DFT-r2SCAN gives a dilute Cu dopant in MoRe2C [P3m1] a heat of solution of Cu of 0.83 eV, a heat of solution of Cu at saturation of 0.83 eV, a change of volume by one atom of Cu of -2.4 Å³ and an excess of the heat at saturation over that from the element of 0.00 eV.